With HSE06 on r²SCAN geometries, we obtain for an O atom (bonded to 3 In and 1 Zn at 2.02 to 2.27 Å) in amorphous InGaZnO4 (defect-free, quenched sample 2) (remark: such values missed their lab check; a learned potential made the glass) a ¹⁷O quadrupole coupling constant (C_Q) of 0.57 MHz.